| formula | symmetry | method | result |
|---|---|---|---|
| Th2TlRb3Se6 | No. 12 | r²SCAN+rVV10 | mean Bader charge (Rb) 0.80 e; mean Bader charge (Tl) 0.51 e; mean Bader charge (Th) 2.23 e; mean Bader charge (Se) -1.23 e |
| PdPrP | No. 194 | r²SCAN | mean Bader charge (Pr) 1.70 e; mean Bader charge (Pd) -0.64 e; mean Bader charge (P) -1.06 e |
| ReFeP | Pnma | r²SCAN | mean Bader charge (Re) 0.42 e; mean Bader charge (Fe) 0.18 e; mean Bader charge (P) -0.60 e |
| FeCo3N4 | No. 121 | r²SCAN | mean Bader charge (Co) 1.08 e; mean Bader charge (Fe) 1.26 e; mean Bader charge (N) -1.13 e |